{"formula": "monoclinic zirconia", "sg": "P2₁/c", "case": "Sc dopant on a Zr site next to a Ga dopant on a Zr site (Sc(Zr)–Ga(Zr)), charge -1, spin 1/2, about C1 symmetry, nucleus: O with 3 Zr at 2.05 to 2.20 Å, 2.73 Å from the atom with the most spin", "xc": "HSE06", "remark": "this charge is never the stable one", "smallest-magnitude principal value of the ¹⁷O hyperfine tensor [MHz]": -2.14, "intermediate-magnitude principal value of the ¹⁷O hyperfine tensor [MHz]": -2.49, "oxygen-17 hyperfine interaction tensor eigenvalue farthest from zero [MHz]": -24.9, "core-polarization contribution to the ¹⁷O isotropic hyperfine coupling constant [MHz]": 6.22}
{"formula": "beta-gallium oxide", "sg": "C2/m", "case": "Mg dopant on a Ga site next to an Al dopant on a Ga site (Mg(Ga)–Al(Ga)), charge 0, spin 1/2, on the Ga site with 6 O at a mean 2.00 Å and the Ga site with 6 O at a mean 2.00 Å, about C1 symmetry, nucleus: O with 3 Ga at 1.84 to 1.96 Å, 3.05 Å from the atom with the most spin", "xc": "HSE06", "smallest-magnitude principal value of the ¹⁷O hyperfine tensor [MHz]": 0.24, "intermediate-magnitude principal value of the ¹⁷O hyperfine tensor [MHz]": 0.35, "oxygen-17 hyperfine interaction tensor eigenvalue farthest from zero [MHz]": -11.2, "core-polarization contribution to the ¹⁷O isotropic hyperfine coupling constant [MHz]": 3.00}
{"formula": "HfO2", "sg": "Pca21", "case": "Ti on Hf's site next to interstitial O, charge -1, spin 1/2, about C1 symmetry, nucleus: O with 3 Hf at 2.06 to 2.15 Å, 2.44 Å from the atom with the most spin", "xc": "HSE06", "remark": "this charge is never the stable one; the electron may be partly the host's own", "smallest-magnitude principal value of the ¹⁷O hyperfine tensor [MHz]": -1.17, "intermediate-magnitude principal value of the ¹⁷O hyperfine tensor [MHz]": -1.28, "oxygen-17 hyperfine interaction tensor eigenvalue farthest from zero [MHz]": -20.3, "core-polarization contribution to the ¹⁷O isotropic hyperfine coupling constant [MHz]": 5.17}
{"formula": "α-Al2O3", "sg": "R-3c", "case": "Co on Al's site, charge +1, spin 1/2, about C3 symmetry, nucleus: O with 4 Al at 1.84 to 1.98 Å, 3.52 Å from the atom with the most spin, mean of 3 alike", "xc": "HSE06", "smallest-magnitude principal value of the ¹⁷O hyperfine tensor [MHz]": -0.11, "intermediate-magnitude principal value of the ¹⁷O hyperfine tensor [MHz]": -0.18, "oxygen-17 hyperfine interaction tensor eigenvalue farthest from zero [MHz]": -1.49, "core-polarization contribution to the ¹⁷O isotropic hyperfine coupling constant [MHz]": 0.18}
{"formula": "low quartz (silica)", "case": "S dopant on an O site next to a Ge dopant on a Si site (S(O)–Ge(Si)), charge +1, spin 1/2, about C1 symmetry, nucleus: O with 2 Si at 1.58 to 1.63 Å, 3.0 Å from the atom with the most spin", "xc": "HSE06", "smallest-magnitude principal value of the ¹⁷O hyperfine tensor [MHz]": 3.06, "intermediate-magnitude principal value of the ¹⁷O hyperfine tensor [MHz]": 3.21, "oxygen-17 hyperfine interaction tensor eigenvalue farthest from zero [MHz]": -13.8, "core-polarization contribution to the ¹⁷O isotropic hyperfine coupling constant [MHz]": 4.51}
{"formula": "C-type yttrium oxide", "case": "Si dopant on an Y site next to an Al dopant on an Y site (Si(Y)–Al(Y)), charge 0, spin 1/2, on the Y site with 6 O at a mean 2.28 Å and the Y site with 6 O at a mean 2.28 Å, about C1 symmetry, nucleus: O with 1 Si at 1.66 Å and 3 Y at 2.47 to 2.79 Å, 2.72 Å from the atom with the most spin", "xc": "HSE06", "remark": "this charge is never the stable one", "smallest-magnitude principal value of the ¹⁷O hyperfine tensor [MHz]": -33.2, "intermediate-magnitude principal value of the ¹⁷O hyperfine tensor [MHz]": -33.6, "oxygen-17 hyperfine interaction tensor eigenvalue farthest from zero [MHz]": -39.3, "core-polarization contribution to the ¹⁷O isotropic hyperfine coupling constant [MHz]": 0.78}
{"formula": "MgO", "sg": "Fm-3m", "case": "F on O's site next to Ti on Mg's site, charge +1, spin 1, about C4v symmetry, nucleus: O with 5 Mg at 2.09 to 2.14 Å and 1 Ti at 2.13 Å, 2.13 Å from the atom with the most spin, mean of 4 alike", "xc": "HSE06", "smallest-magnitude principal value of the ¹⁷O hyperfine tensor [MHz]": 2.84, "intermediate-magnitude principal value of the ¹⁷O hyperfine tensor [MHz]": -3.23, "oxygen-17 hyperfine interaction tensor eigenvalue farthest from zero [MHz]": 3.53, "core-polarization contribution to the ¹⁷O isotropic hyperfine coupling constant [MHz]": 0.71}
{"formula": "rutile TiO2", "sg": "P42/mnm", "case": "Os on Ti's site, charge -1, spin 1/2, about C2h symmetry, nucleus: O with 2 Ti at 1.89 to 1.95 Å and 1 Os at 2.02 Å, 2.02 Å from the atom with the most spin, mean of 2 alike", "xc": "HSE06", "smallest-magnitude principal value of the ¹⁷O hyperfine tensor [MHz]": 3.16, "intermediate-magnitude principal value of the ¹⁷O hyperfine tensor [MHz]": 5.51, "oxygen-17 hyperfine interaction tensor eigenvalue farthest from zero [MHz]": -13.3, "core-polarization contribution to the ¹⁷O isotropic hyperfine coupling constant [MHz]": 4.18}
{"formula": "rutile germanium dioxide", "case": "interstitial H atom next to an As dopant on a Ge site (Hᵢ–As(Ge)), charge +1, spin 1/2, about C1 symmetry, nucleus: O with 1 H at 0.99 Å, 2 Ge at 1.95 to 1.98 Å and 1 As at 2.21 Å, 2.21 Å from the atom with the most spin", "xc": "HSE06", "remark": "this charge is never the stable one", "smallest-magnitude principal value of the ¹⁷O hyperfine tensor [MHz]": -65.3, "intermediate-magnitude principal value of the ¹⁷O hyperfine tensor [MHz]": -65.4, "oxygen-17 hyperfine interaction tensor eigenvalue farthest from zero [MHz]": -111, "core-polarization contribution to the ¹⁷O isotropic hyperfine coupling constant [MHz]": 11.7}
{"formula": "zinc oxide", "case": "N dopant on an O site next to an Ag dopant on a Zn site (N(O)–Ag(Zn)), charge +2, spin 1, about Cs symmetry, nucleus: O with 4 Zn at 1.91 to 2.06 Å, 4.68 Å from the atom with the most spin", "xc": "HSE06", "smallest-magnitude principal value of the ¹⁷O hyperfine tensor [MHz]": 1.51, "intermediate-magnitude principal value of the ¹⁷O hyperfine tensor [MHz]": 1.78, "oxygen-17 hyperfine interaction tensor eigenvalue farthest from zero [MHz]": 3.82, "core-polarization contribution to the ¹⁷O isotropic hyperfine coupling constant [MHz]": -0.59}
{"formula": "bixbyite indium oxide", "case": "Hg dopant on an In site (Hg(In)), charge 0, spin 1/2, on the In site with 6 O at a mean 2.19 Å, about C2 symmetry, nucleus: O with 3 In at 2.17 to 2.22 Å and 1 Hg at 2.25 Å, 2.81 Å from the atom with the most spin, mean of 2 alike", "xc": "HSE06", "smallest-magnitude principal value of the ¹⁷O hyperfine tensor [MHz]": -4.44, "intermediate-magnitude principal value of the ¹⁷O hyperfine tensor [MHz]": -4.61, "oxygen-17 hyperfine interaction tensor eigenvalue farthest from zero [MHz]": -87.2, "core-polarization contribution to the ¹⁷O isotropic hyperfine coupling constant [MHz]": 24.1}
{"formula": "HfZrO4", "sg": "Pc", "case": "Y on Hf's site next to Y on Zr's site, polar orthorhombic phase, Hf and Zr in alternate (001) planes, charge -1, spin 1/2, about C1 symmetry, nucleus: O with 2 Hf at 2.05 to 2.28 Å and 1 Zr at 2.18 Å, 2.36 Å from the atom with the most spin", "xc": "HSE06", "remark": "this charge is never the stable one", "smallest-magnitude principal value of the ¹⁷O hyperfine tensor [MHz]": 4.34, "intermediate-magnitude principal value of the ¹⁷O hyperfine tensor [MHz]": 5.14, "oxygen-17 hyperfine interaction tensor eigenvalue farthest from zero [MHz]": -124, "core-polarization contribution to the ¹⁷O isotropic hyperfine coupling constant [MHz]": 36.9}